Computed values

bare W(110), surface W atom (bonded to 10 W, and to Cl of the adsorbate; level with the adsorbate-free surface's top heavy atom; one of 4 alike) beside reacted BCl3 (split into BCl (on W) and 2 × Cl (on W)), coverage 0.88 per nm² | r2SCAN on r2SCAN+rVV10 geometries (remark: other products may be lower) | ground-state Bader charge of W: 0.16 e | Bader charge on core-ionised W, counting the hole's positive charge: -0.41 e | spread of the W 4f7/2 initial-state shifts across like atoms (highest minus lowest): 0.09 eV